First-principles data

## trimethyl(pyrrolidino)silane adsorbed on bare RuO2(110), coverage 0.85 per nm², intact
r²SCAN+rVV10 results
remark: the slab's magnetism is unchecked; the slab's magnetism is probably much exaggerated; at best metastable, as a reacted form is lower in r2SCAN+rVV10
surface deformation energy: 0.34 eV
molecular deformation energy on adsorption: 0.59 eV
adsorbate-surface interaction energy E$_{int}$ at the adsorbed geometry: -2.74 eV
nonlocal dispersion contribution to the adsorption energy: -0.87 eV

## SiMe3Cl adsorbed on hydroxylated monoclinic HfO2(-111), with 2.3 terminal OH and 2.3 bridging OH per nm², coverage 0.76 per nm², intact
r²SCAN+rVV10 results
remark: at best metastable, as a reacted form is lower in r2SCAN+rVV10
surface deformation energy: 0.11 eV
molecular deformation energy on adsorption: 0.06 eV
adsorbate-surface interaction energy E$_{int}$ at the adsorbed geometry: -1.02 eV
nonlocal dispersion contribution to the adsorption energy: -0.41 eV

## Si$_2$Cl$_6$ on AlN(0001) where each top Al atom carries either NH$_2$ (three in four) or NH$_3$ (one in four), coverage 1.00 per nm², intact
r²SCAN+rVV10 results
remark: the slab has an unscreened polarization field; at best metastable, as a reacted form is lower in r2SCAN+rVV10
surface deformation energy: 0.00 eV
molecular deformation energy on adsorption: 0.07 eV
adsorbate-surface interaction energy E$_{int}$ at the adsorbed geometry: -0.59 eV
nonlocal dispersion contribution to the adsorption energy: -0.42 eV

## SiF$_4$ adsorption on NH$_2$- and H-covered Si(100)-2×1, one NH$_2$ and one H per dimer, all NH$_2$ on the same side of the row, coverage 0.85 per nm², intact
r²SCAN+rVV10 results
surface deformation energy: 0.26 eV
molecular deformation energy on adsorption: 1.32 eV
adsorbate-surface interaction energy E$_{int}$ at the adsorbed geometry: -2.24 eV
nonlocal dispersion contribution to the adsorption energy: -0.25 eV
change in zero-point energy upon adsorption: 0.02 eV
highest harmonic vibrational frequency of the adsorbate: 944 1/cm

## B(OiPr)3 adsorbed on α-cristobalite SiO2(101) with 4.9 single silanols per nm², coverage 0.61 per nm², intact
r²SCAN+rVV10 results
surface deformation energy: 0.18 eV
molecular deformation energy on adsorption: 0.09 eV
adsorbate-surface interaction energy E$_{int}$ at the adsorbed geometry: -1.24 eV
nonlocal dispersion contribution to the adsorption energy: -0.50 eV

## CF$_3$/CoSi$_2$(111), clean surface, Si-Co-Si trilayer termination, coverage 0.91 per nm², intact
r²SCAN+rVV10 results
remark: at best metastable, as a reacted form is lower in r2SCAN+rVV10
surface deformation energy: 0.12 eV
molecular deformation energy on adsorption: 0.19 eV
adsorbate-surface interaction energy E$_{int}$ at the adsorbed geometry: -2.51 eV
nonlocal dispersion contribution to the adsorption energy: -0.21 eV
change in zero-point energy upon adsorption: 0.03 eV
highest harmonic vibrational frequency of the adsorbate: 1102 1/cm

## CO adsorbed on the fluorinated wurtzite ZnO(10$\bar{1}$0) surface with a surface F density of 11.9 nm⁻², coverage 0.75 per nm², intact
r²SCAN+rVV10 results
remark: the surface is metastable, as it has a lower form; a bond of the surface opens
surface deformation energy: 4.86 eV
molecular deformation energy on adsorption: 0.88 eV
adsorbate-surface interaction energy E$_{int}$ at the adsorbed geometry: -6.17 eV
nonlocal dispersion contribution to the adsorption energy: -0.20 eV
change in zero-point energy upon adsorption: 0.12 eV
highest harmonic vibrational frequency of the adsorbate: 1470 1/cm

## ZnMe2 adsorbed on bare α-Al2O3(0001), coverage 0.73 per nm², intact
r²SCAN+rVV10 results
remark: at best metastable, as a reacted form is lower in r2SCAN+rVV10
surface deformation energy: 0.23 eV
molecular deformation energy on adsorption: 0.10 eV
adsorbate-surface interaction energy E$_{int}$ at the adsorbed geometry: -1.13 eV
nonlocal dispersion contribution to the adsorption energy: -0.17 eV

## Ti(NMe2)4 adsorbed on bare MgO(100), coverage 0.71 per nm², intact
r²SCAN+rVV10 results
surface deformation energy: 0.68 eV
molecular deformation energy on adsorption: 1.67 eV
adsorbate-surface interaction energy E$_{int}$ at the adsorbed geometry: -3.57 eV
nonlocal dispersion contribution to the adsorption energy: -0.86 eV

## ZrCp(NMe2)3 adsorbed on bare rutile TiO2(110), coverage 0.87 per nm², intact
r²SCAN+rVV10 results
remark: at best metastable, as a reacted form is lower in r2SCAN+rVV10
surface deformation energy: 1.31 eV
molecular deformation energy on adsorption: 1.12 eV
adsorbate-surface interaction energy E$_{int}$ at the adsorbed geometry: -3.92 eV
nonlocal dispersion contribution to the adsorption energy: -0.90 eV

## atomic O adsorbed on 4H-SiC(0001), with one OH on each top Si atom, coverage 1.02 per nm²
r²SCAN+rVV10 results
remark: an idealized termination; at best metastable, as a reacted form is lower in r2SCAN+rVV10
surface deformation energy: 0.75 eV
adsorbate-surface interaction energy E$_{int}$ at the adsorbed geometry: -1.21 eV
nonlocal dispersion contribution to the adsorption energy: -0.10 eV
change in zero-point energy upon adsorption: 0.08 eV
highest harmonic vibrational frequency of the adsorbate: 983 1/cm

## SiMe3(OH) adsorbed on a free monolayer of MoS2, coverage 0.72 per nm², intact
r²SCAN+rVV10 results
surface deformation energy: 0.00 eV
molecular deformation energy on adsorption: 0.00 eV
adsorbate-surface interaction energy E$_{int}$ at the adsorbed geometry: -0.37 eV
nonlocal dispersion contribution to the adsorption energy: -0.28 eV